Calculated properties

Calculations on a cadmium-on-indium substitution in Y3Rh2AuIn3 (No. 189) (Cd doping level: 16.7%) with r2SCAN (remark: doubtful: the k-mesh, or the interpolation on it, may be too coarse) yield a lattice constant a of 7.628 Å and a cell length c of 3.877 Å. Calculations on In6Al2P7Sb (No. 160) with r2SCAN yield a lattice constant a of 4.149 Å and a cell length c of 81.91 Å. With r2SCAN, we obtain for a strontium-on-yttrium substitution in M'-YTaO4 (1/4 substitution) a lattice constant a of 5.148 Å, a length of lattice vector b of 5.526 Å, a cell length c of 5.372 Å, a mean distance between the dopant and its 8 nearest neighbours of 2.509 Å and an atomic volume change ΔΩ/Ω_0 of 3.281 %. With r2SCAN, we obtain for Mg4IrCu3 (No. 123) a lattice constant a of 4.410 Å and a cell length c of 6.166 Å. Calculations on a rhenium-on-tellurium substitution in α-TeO2 (1/8 substitution) with r2SCAN yield a lattice constant a of 4.916 Å, a cell length c of 7.201 Å, a mean distance between the dopant and its 4 nearest neighbours of 1.998 Å and an atomic volume change ΔΩ/Ω_0 of -3.705 %. Calculations on MgCd2Se3 (No. 1) with r2SCAN yield a lattice constant a of 4.297 Å, a length of lattice vector b of 7.429 Å and a cell length c of 11.36 Å. With r2SCAN, we obtain for ScHfZn2 (No. 123) a lattice constant a of 3.273 Å, a cell length c of 6.721 Å, a calculated density of 8.168 g/cm3, an average nearest-neighbor distance of 2.860 Å and a minimum nearest-neighbour distance of 2.860 Å. With rVV10, we obtain for As substituting for S (4-fold site) in Bi2OS2 (Cmme) (1 in 12) a lattice constant a of 5.685 Å, a length of lattice vector b of 5.668 Å, a cell length c of 14.24 Å, a mean distance between the dopant and its 4 nearest neighbours of 2.926 Å and an atomic volume change ΔΩ/Ω_0 of 0.810 %. Calculations on SrCaPd4In2 (No. 187) with r2SCAN yield a lattice constant a of 4.602 Å and a cell length c of 9.615 Å. With r2SCAN, we obtain for Co substituting for Fe in FeF3 (I41/amd) (1 in 8) a lattice constant a of 7.303 Å, a cell length c of 10.29 Å, a mean distance between the dopant and its 6 nearest neighbours of 1.914 Å and an atomic volume change ΔΩ/Ω_0 of -0.754 %. Calculations on a manganese-on-iron substitution in tavorite FeSO4F (No. 15) (1/4 substitution) with r2SCAN (remark: not the ground state) yield a lattice constant a of 7.303 Å, a length of lattice vector b of 7.153 Å, a cell length c of 7.283 Å, a mean distance between the dopant and its 6 nearest neighbours of 1.980 Å and an atomic volume change ΔΩ/Ω_0 of -0.173 %. With r2SCAN, we obtain for Zn substituting for Al (site 2 of 2) in HgAl2S4 (I-4) (1 in 16) a lattice constant a of 5.568 Å, a cell length c of 10.29 Å, a mean distance between the dopant and its 4 nearest neighbours of 2.312 Å and an atomic volume change ΔΩ/Ω_0 of 0.098 %.